1. a-InGaZnO4, O atom (neighbours Ga at 1.79 Å (which has 3 O), Zn at 1.97 Å (5 O), Zn at 2.00 Å (5 O); 2.6 Å from the defect) at an O vacancy (charge +1; the missing O was bonded to 1 In, 1 Ga and 2 Zn; nearest metals Ga at 1.9 Å, Zn at 2.0 Å, In at 2.5 Å, Zn at 2.6 Å and Zn at 3.3 Å): HSE06 on r2SCAN geometries (remark: not checked against measurements; a learned potential made the glass; it may ionize in a larger cell; this form is never the stable one in HSE06) ¹⁷O isotropic hyperfine coupling constant -58.1 MHz, smallest-magnitude ¹⁷O A-tensor principal component -46.1 MHz, intermediate-magnitude principal value of the ¹⁷O hyperfine tensor -46.8 MHz, largest-magnitude principal value of the ¹⁷O hyperfine tensor -81.4 MHz
2. amorphous Ga-Zn mixed oxide with a molar Ga-to-Zn ratio of 5:1, O atom (neighbours Ga at 1.81 Å (which has 4 O), Ga at 1.82 Å (4 O); 2.23 Å from the defect) at an O vacancy (charge +1; the missing O was bonded to 3 Ga; nearest metals Ga at 1.8 Å, Ga at 1.9 Å, Ga at 2.9 Å, Zn at 3.7 Å and Ga at 3.7 Å): r2SCAN (remark: not checked against measurements; a learned potential made the glass; this form is never the stable one in HSE06) ¹⁷O isotropic hyperfine coupling constant -124 MHz, smallest-magnitude ¹⁷O A-tensor principal component -114 MHz, intermediate-magnitude principal value of the ¹⁷O hyperfine tensor -116 MHz, largest-magnitude principal value of the ¹⁷O hyperfine tensor -141 MHz
3. amorphous In-Ga-Zn oxide (In:Ga:Zn = 1:4:1), O atom (neighbours Ga at 1.98 Å (which has 5 O), In at 2.10 Å (5 O), Ga at 2.13 Å (4 O), In at 2.15 Å (6 O); 2.5 Å from the defect) at an O vacancy holding two H (charge +1; as H2; the missing O was bonded to 1 In and 2 Ga; nearest metals Ga at 2.1 Å, In at 2.5 Å, Ga at 2.6 Å, Ga at 2.9 Å and Ga at 3.4 Å): r2SCAN (remark: not checked against measurements; a learned potential made the glass; this form is never the stable one in HSE06) ¹⁷O isotropic hyperfine coupling constant -29.8 MHz, smallest-magnitude ¹⁷O A-tensor principal component -23.4 MHz, intermediate-magnitude principal value of the ¹⁷O hyperfine tensor -23.5 MHz, largest-magnitude principal value of the ¹⁷O hyperfine tensor -42.5 MHz
4. amorphous In-Ga oxide (In:Ga = 2:1), O atom (neighbours Ga at 1.81 Å (which has 3 O), Ga at 2.08 Å (5 O), In at 2.28 Å (6 O), In at 2.62 Å (6 O); 2.88 Å from the defect) at an O vacancy (charge +1; the missing O was bonded to 2 In and 1 Ga; nearest metals Ga at 1.8 Å, In at 2.2 Å, In at 2.6 Å, In at 3.2 Å and In at 3.4 Å): r2SCAN (remark: not checked against measurements; a learned potential made the glass; it may ionize in a larger cell; this form is never the stable one in HSE06) ¹⁷O isotropic hyperfine coupling constant -38.7 MHz, smallest-magnitude ¹⁷O A-tensor principal component -28.1 MHz, intermediate-magnitude principal value of the ¹⁷O hyperfine tensor -28.5 MHz, largest-magnitude principal value of the ¹⁷O hyperfine tensor -59.5 MHz